Simulation summary

formula  system  theory  remark  result
hydroxylated (0001) slab of hexagonal La₂O₃ bearing 10.0 OH per square nanometer of surface  reaction O-H* + TaCl5 → O-TaCl4* + HCl (first ligand exchange), surface supercell of 1.20 nm²  rev-vdW-DF2//r²SCAN+rVV10  not checked against measurements  energy of reaction between isolated reactants and isolated products -1.98 eV; E_rxn with the gaseous product still adsorbed, relative to the separated reactants -2.28 eV; energy needed to release the adsorbed product into the gas phase 0.30 eV
otherwise clean InP(110)  reaction CH3* + H* → CH4(g) (recombinative desorption) at two top atoms that face each other across a trough (In-CH3 and P-H), 1.47 nm² cell  r²SCAN+rVV10  not checked against measurements  energy change of reaction, final state = separated products -0.47 eV; E_rxn, adsorbed final state, no desorption -0.68 eV; energy needed to release the adsorbed product into the gas phase 0.21 eV
loss of a C atom from CCHCHCC* to the Al/Ru-terminated RuAl(110) surface, leaving CHCHCC* + C*  -  rev-vdW-DF2  not checked against measurements  reaction energy with each species adsorbed separately 0.17 eV
SiH₂CH₂CHCH₂_ad → CH₂CHCH₂_ad + SiH₂_ad on NiSi(010) (Ni/Si-term., b < a < c)  -  rev-vdW-DF2  not checked against measurements  reaction energy with each species adsorbed separately -0.01 eV
reaction Al(CH₃CH(CH₂)CH₃)Br₂* → AlBr₂* + CH₃CH(CH₂)CH₃* on Al-terminated D023-ZrAl₃(110)  -  r²SCAN+rVV10//rev-vdW-DF2  this method puts whole depositions too far uphill  reaction energy with each species adsorbed separately 0.29 eV
amorphous Si2N2O  reaction Si-O + H2S → Si-SH + H-O of one molecule with one Si-O bond, at one 1.64 Å bond picked as typical, with the attacked Si bonded to 1 O and 3 N, and the leaving O to 2 Si at an angle of 114° to the bond  PBE0-D3(BJ) on r²SCAN+rVV10 geometries  the same calculation in r2SCAN+rVV10 missed its lab check on reaction energies; a learned potential made the glass; other bonds change too; the attacked bond doesn't fully break  energy of reaction from the separated gas molecule and glass, negative when energetically favored 2.29 eV
amorphous hydrogenated silicon with 10 at.% hydrogen content (simulated as H₁₂Si₁₀₈)  reaction Si-Si + CH3OH → Si-OCH3 + H-Si of one molecule with one Si-Si bond, one typical bond, r = 2.36 Å, CN = 4 for the attacked Si and 4 for the leaving Si, all neighbors Si, leaving-atom angles to the bond 88°/102°/111°  rev-vdW-DF2 on r²SCAN+rVV10 geometries  the same calculation in r2SCAN+rVV10 missed its lab check on reaction energies; a learned potential made the glass; some cells of the glass have a lower form  energy of reaction from the separated gas molecule and glass, negative when energetically favored 1.19 eV
F-covered Ru(101̄0) (1.1 F atoms per nm² on the terrace)  etch step *Ru + *F → RuF(g) (the Ru is an adatom, and takes F from the terrace), cell area 0.92 nm²  RPBE//r²SCAN+rVV10  not checked against measurements; its electronic state is in doubt; r2SCAN+rVV10's magnetism here may be an artefact  energy of reaction to the adsorbed products, desorption energy not included 0.16 eV; reaction energy with the product kept adsorbed in its lowest-energy geometry found -0.49 eV
reaction Ti(NH3)CpCl2* → Ti(NH3)CpCl* + Cl* on N/Ti-terminated TiN(100)  -  rev-vdW-DF2  this method puts whole depositions too far uphill  reaction energy with each species adsorbed separately -0.08 eV
reaction Ir(MeCp)(chd)* + O* → Ir(MeCp)* + cyclo[CH(O)CHCH2CH2CHCH]* on Ir(100)  chd: 1,3-cyclohexadiene  RPBE//rev-vdW-DF2  this method puts whole depositions too far uphill; an adsorbate's ring lies on the surface, and has nearly left its metal  reaction energy with each species adsorbed separately -0.99 eV
reaction HfCpCl2* → HfCpCl* + Cl* on Hf/N-terminated HfN(100)  -  optB88-vdW//rev-vdW-DF2  this method puts whole depositions too far uphill  reaction energy with each species adsorbed separately -0.01 eV
glassy Al₂SiO₅  reaction Al-O + NH3 → Al-NH2 + H-O of one molecule with one Al-O bond, single reaction site chosen for low E_TS and low E_product, 1.72 Å bond, first shell of attacked Al: 4 O, of leaving O: 2 Al, θ(Al–O–Al) = 169°  rev-vdW-DF2 on r²SCAN+rVV10 geometries  the same calculation in r2SCAN+rVV10 missed its lab check on reaction energies; a learned potential made the glass; other bonds change too; the search is unsure in glasses with a metal; the attacked bond doesn't fully break  energy of reaction from the separated gas molecule and glass, negative when energetically favored -1.05 eV
clean GaN(10-10)  reaction Zn(C2H5)2(g) → ZnC2H5* + C2H5* (dissociative adsorption; ZnC2H5 goes to the N atom and C2H5 to the Ga atom) at two top atoms that face each other across a trough (bare Ga and bare N), 1.32 nm² cell  HSE06-D3(BJ)//r²SCAN+rVV10  not checked against measurements  reaction energy with the separated reactants as the zero of energy, to the product -2.36 eV
splitting of surface-bound Ta(CH₃)(NH)Cl₂ into surface-bound Ta(CH₃)Cl₂ and NH on the nitrogen-terminated (101̄1) face of the epsilon phase of TaN  -  rev-vdW-DF2  this method puts whole depositions too far uphill  reaction energy with each species adsorbed separately 0.09 eV
step in which adsorbed MoF₅ and adsorbed SiI₃ react to give adsorbed MoF₄ and adsorbed SiFI₃ on Si-terminated Mo₅Si₃(110)  -  r²SCAN+rVV10//rev-vdW-DF2  this method puts whole depositions too far uphill  reaction energy with each species adsorbed separately 0.94 eV
the reaction CHCHCHCHCHCH* → CHCHCHCHCHC* + H* on Pt(111)  -  rev-vdW-DF2  not checked against measurements  reaction energy with each species adsorbed separately -0.07 eV
Si₀.₅Ge₀.₅(100)(2×1) with two H per dimer (one on each atom)  etch step (*Ge)SiH3 + *Ge-H → *Ge + *Ge + SiH4(g) (SiH4 leaving, with a neighbour's H; once the site has reacted with 2 H2), Si center with bond distances of 1.48, 1.48 and 1.49 Å to H and 2.39 Å to Ge before reaction, 2.39 Å bond cleaved, 1.22 nm² simulation cell  HSE06-D3(BJ)//r²SCAN+rVV10 with a ωB97M-V cluster correction  r2SCAN+rVV10 missed its lab check on desorption; may include the relief of strain in an etched pit; one random arrangement of the alloy  reaction energy E_rxn with the separated products as the final state 1.43 eV; energy required to desorb the volatile reaction product 0.34 eV
reaction Al(iPr-amd)(C2H5)2* → Al(iPr-amd)(C2H5)* + C2H5* on Al-terminated NiAl(100)  iPr-amd: N,N'-diisopropylacetamidinate  RPBE//rev-vdW-DF2  this method puts whole depositions too far uphill; a bond is so stretched that an adsorbate may be little more than its pieces  reaction energy with each species adsorbed separately -1.28 eV
low-cristobalite SiO₂(101) carrying 4.9 single silanol (≡Si–OH) sites per nm²  etch step (*NH)Si(CH3)3 + HF(g) + H2O(g) → *NH2 + H2O(g) + SiF(CH3)3(g) (HF breaking the last Si-N back bond, with H2O as the proton's relay), in-plane cell area of 1.63 nm²  r²SCAN+rVV10  not checked against measurements  E(separated products) − E(separated reactants) -0.50 eV; ΔE_r for the most favorable site identified (isolated reactants → isolated products) -0.73 eV; energy of reaction from infinitely separated reactants to surface-bound products prior to desorption -1.74 eV
clean Si(001)-2×1, strained by +3.0% in its plane  reaction C (second layer) + Si (top layer) → C (top layer) + Si (second layer) (direct exchange between the top two layers; the two bonded atoms swap places directly, with no adatom or vacancy to help), 2.51 nm² cell  r²SCAN+rVV10  not checked against measurements; a bare dimer is flat rather than buckled in some state; on this stretched face a flat dimer may be lower; the reference surface relaxed to a lower form; the surface rearranged as it relaxed  energy of reaction -0.61 eV
elementary step CH₃NC(CH₃)NCH* + O* → CH₃NC(CH₃)NC* + OH* on Co(0001)  -  RPBE//rev-vdW-DF2  not checked against measurements  reaction energy with each species adsorbed separately -0.10 eV
CH₂NH₂* → CHNH₂* + H* on Si/Ti-terminated Ti₅Si₃(0001)  -  RPBE//rev-vdW-DF2  not checked against measurements; the program warned about an electronic state  reaction energy with each species adsorbed separately -0.62 eV
otherwise clean Ge(001)-2×1  reaction F* + H* → HF(g) (recombinative desorption) at neighbouring atoms of two dimers in one row (Ge-F and Sn-H), 2.56 nm² cell  HSE06-D3(BJ)//r²SCAN+rVV10  not checked against measurements  energy change of reaction, final state = separated products 0.84 eV; E_rxn, adsorbed final state, no desorption 0.61 eV; energy needed to release the adsorbed product into the gas phase 0.24 eV
Rh(cod)(Cp)* → Rh(cyclo[CCH₂CH₂CHCHCH₂CH₂CH])(Cp)* + H* on Rh(100)  cod: 1,5-cyclooctadiene  r²SCAN+rVV10//rev-vdW-DF2  this method puts whole depositions too far uphill; an adsorbate's ring lies on the surface, and has nearly left its metal  reaction energy with each species adsorbed separately -2.40 eV
F-covered Ni(111) (1.2 F atoms per nm² on the terrace)  etch step *Ni + *F → NiF(g) (the Ni is an adatom, and takes F from the terrace), cell area 0.83 nm²  RPBE//r²SCAN+rVV10  not checked against measurements  energy of reaction to the adsorbed products, desorption energy not included -0.26 eV
surface reaction SiH₂I₂_ad → SiHI₂_ad + H_ad on Si-terminated WSi₂(112) (tetragonal phase) in the presence of 5.6 coadsorbed I per nm²  A = 1.24 nm²  optB88-vdW//rev-vdW-DF2  not checked against measurements; the surface itself rearranges; the layer rearranges into a higher form than its reference, and a lower one may exist; the layer has a lower arrangement that the search missed; may include a further rebuilding of the surface  reaction energy with each species adsorbed separately 0.45 eV
glassy HfAl₂O₅  reaction Al-O + H2 → Al-H + H-O of one molecule with one Al-O bond, attack at Al 4-fold coordinated by O, leaving O 3-fold coordinated by Al at 116° and 125° to the reacting bond, one 1.73 Å bond chosen for low product energy  r²SCAN on r²SCAN+rVV10 geometries  the same calculation in r2SCAN+rVV10 missed its lab check on reaction energies; a learned potential made the glass; other bonds change too; the search is unsure in glasses with a metal; the attacked bond doesn't fully break  energy of reaction from the separated gas molecule and glass, negative when energetically favored 0.73 eV
LaF₃(0001) facet  ligand transfer F* + MoO2Cl2 → Cl* + MoO2FCl, which hands Cl to a top La atom (originally bonded to 9 F), cell area 1.33 nm²  rev-vdW-DF2//r²SCAN+rVV10  not checked against measurements; other bonds change too  E_rxn, isolated reactants to isolated products -0.04 eV; energy change from the separated reactants to the products as adsorbed, desorption not included -1.05 eV; energy of the desorbed gaseous product relative to its adsorbed state 1.01 eV
hydroxylated monoclinic HfO₂(1̄11) surface bearing 2.3 terminal OH, 2.3 bridging OH and 2.3 H₂O per nm²  reaction O-H* + MoO2Cl2 → O-MoO2Cl* + HCl (first ligand exchange), simulation cell of area 1.31 nm²  rev-vdW-DF2//r²SCAN+rVV10  not checked against measurements; other bonds change too  E(separated products) − E(separated reactants) -1.11 eV; net energy change for adsorption plus surface reaction, starting from separated reactants and excluding product desorption -1.58 eV; energy change on desorption of the product molecule (adsorbed → gas) 0.47 eV
the reaction CH3F* → CH3* + F* on Co/Si-terminated CoSi2(110)  -  RPBE//rev-vdW-DF2  not checked against measurements  reaction energy with each species adsorbed separately -1.64 eV
glassy Al₃O₃N  reaction Al-O + HBr → Al-Br + H-O of one molecule with one Al-O bond, cleavage of one typical 1.76 Å bond between the attacked Al (bonded to 2 O, 2 N) and O (bonded to 3 Al, at 93° and 137° to the cleaved bond)  r²SCAN+rVV10  this method missed its lab check on reaction energies; a learned potential made the glass; other bonds change too; the search is unsure in glasses with a metal; the attacked bond doesn't fully break  energy of reaction from the separated gas molecule and glass, negative when energetically favored 2.97 eV
unterminated a-Al₂O₃ slab  etch step *AlF2 + HF(g) → *AlF2-F + H (on 1 O), where F is shared with Al (HF splitting its H-F bond; once the site has reacted with 2 HF), at a site with one Al that starts bonded to F at 1.67, F at 1.75, O at 1.87, O at 1.89 and O at 1.94 Å, 1.11 nm² cell  rev-vdW-DF2//r²SCAN+rVV10  not checked against measurements; one patch of a glass that a learned potential made; other bonds change too; the product isn't quite the equation's  product energy minus the sum of the isolated reactant energies -0.79 eV